With TASK on r2SCAN geometries, we obtain for GaN (P63mc) with Ge on 6.25% of the N sites (2.7×10²¹ cm⁻³) (periodic array of neutral dopants, at the undoped r2SCAN lattice, no spin-orbit coupling) (remark: not checked against measurements; the valence band edge is ill-defined) a calculated mean energy of the third-lowest minority-spin impurity band in the gap (above the valence band edge) of 1.77 eV, a calculated bottom of the third-lowest minority-spin impurity band in the gap (above the valence band edge) of 0.97 eV, a calculated top of the third-lowest minority-spin impurity band in the gap (above the valence band edge) of 2.39 eV, a filling of the third-lowest minority-spin impurity band in the gap of 39 %, a share on Ge of the third-lowest minority-spin impurity band in the gap of 34 % and a share on Ge's neighbors of the third-lowest minority-spin impurity band in the gap of 29 %.